DFT results

BaLaPt$_{4}$ (F$\bar{4}$3m) by r2SCAN meta-GGA -> E$_{f}$ -0.99 eV atom⁻¹
PrAg7O12 (Im-3) by SevenNet-l3i5 (machine-learned potential) -> E$_{f}$ -0.35 eV atom⁻¹
CoNi (P4/nmm) by PET-OMat-S (machine-learned potential) -> E$_{f}$ 0.00 eV atom⁻¹
Ba3SrZn3Cl14 (P31m) by DFT (PBEsol) -> E$_{f}$ -1.99 eV atom⁻¹
Cd2HgZnS4 (P1) by DFT (PBEsol) -> E$_{f}$ -0.54 eV atom⁻¹
HfVMoGa$_{4}$ (I$\bar{4}$m2) by r2SCAN meta-GGA -> E$_{f}$ -0.35 eV atom⁻¹
Ga2Al3AsSb4 (Cm) by PET-OMat-S (machine-learned potential) -> E$_{f}$ -0.18 eV atom⁻¹
Ti$_{3}$Pt$_{2}$NiSi$_{3}$ (P3m1) by HSE06 hybrid DFT (remark: doubtful: it includes the strain energy of another functional's geometry) -> E$_{f}$ -1.00 eV atom⁻¹